Computed values

crystal  space group  system  theory  remark  result
BaGe  I41/amd  -  r2SCAN+rVV10  -  density 5.30 g/cm³; energy above the convex hull of competing phases 54 meV/atom; energy of cohesion 3.83 eV/atom; Fermi-level density of states 0.21 per eV per atom
Ca₂LaYGa₂O₈  Pmc2₁  (0 0 1) surface plane  r2SCAN  may be polar  surface energy σ 2.37 J/m²
Pt6TlGa5  P-62m  -  r2SCAN  -  bulk elastic modulus 146 GPa
MgPd₂Te₆ (magnesium palladium telluride)  R-3  -  r2SCAN+rVV10  -  G 7 GPa; Young's modulus 21 GPa
In₃W₄Se₁₁ (indium tungsten selenide)  P321  (0001) surface plane  r2SCAN+rVV10  -  E_vac − E_VBM 5.40 eV
MnFe₃GeTe₂Br₂  P3m1  -  r2SCAN  -  bulk elastic modulus 25 GPa
KHfO(AsO₄)  Pna2₁  (2 0 1) surface plane  r2SCAN  perhaps lowered by a distortion  surface energy σ 0.98 J/m²
Mg₃In₃Bi intermetallic  Cmmm  -  r2SCAN+rVV10  -  cell volume per atom 24.5 A^3/atom
MnW₆ReSe₁₆ (manganese tungsten rhenium selenide)  Amm2  -  HSE06  -  theoretical bandgap energy 0.00 eV
La3SbSe3  R3c  -  r2SCAN  -  cell volume per atom 28.5 A^3/atom
FeAl  P4/mmm  -  r2SCAN  -  net spin moment 0.00 μ_B/atom
dichromium phosphide  P2₁/m  no spin  r2SCAN  -  G 132 GPa; Young's modulus 332 GPa